| Formula | Symmetry | Functional | Mass density [g/cm³] | Formation energy with respect to competing phases [meV per atom] | E_coh [eV per atom] | Total DOS at the Fermi energy [per eV per atom] |
|---|---|---|---|---|---|---|
| Pt2ThLu | Pnma | DFT (r2SCAN) | 14.61 | -20 | 6.78 | 0.52 |